First-principles data

compound, case, method, remark, result
a-SiO2 (4.1 OH/nm²), "reaction O-H* + Ru(EtCp)2 → O-Ru(EtCp)* + EtCpH (Ru(EtCp)2 = bis(ethylcyclopentadienyl)ruthenium) at a full inhibitor layer of butanoic acid (bound by nPrCOOH + OH* → C4H7O2* + H2O; 3.4 per nm²), less one molecule per cell,, slab cell with a surface area of 1.45 nm²", optB88-vdW//r²SCAN+rVV10, not checked against measurements; one patch of a glass that a learned potential made; the slab has a lower form, ΔE_rxn (separated reactants → adsorbed products) -0.04 eV
a-InGaZnO4 (6.9 OH/nm²), "adsorbed product of the step O-AlCl2* + H2O → O-AlCl(OH)* + HCl (earlier: AlCl3 monomer binds at O-H and loses Cl as HCl), θ = 0.86 nm⁻²", r²SCAN on r²SCAN+rVV10 geometries, "one small patch, and a learned potential made the glass; the surface is metastable, as it has a lower form; the product may have lower forms", adsorption-induced vacuum level shift ΔE_vac (relative to the surface without adsorbate) 1.02 eV
Ru(0001) (clean surface), "reaction Hf(NMe2)4 → C8H23HfN4* + H* (by C-H scission; Hf(NMe2)4 = tetrakis(dimethylamido)hafnium) at a full inhibitor layer of trimethoxy(propyl)silane (bound by Si(nPr)(OMe)3 → SiC6H15O3* + ½ H2; 1.9 per nm²), less one molecule per cell,, 1.57 nm² supercell, gas pressure 10 Pa", transition-state theory on r²SCAN+rVV10, not checked against measurements; an unconfirmed saddle; assumes that the H is carried off; with estimated vibrations, "log10 of the net turnover frequency in s⁻¹ at 150 °C, neglecting competing reactions 4.1; log10 of the net turnover frequency in s⁻¹ at 250 °C, neglecting competing reactions 4.1; log10 of the net turnover frequency in s⁻¹ at 350 °C, neglecting competing reactions 4.0"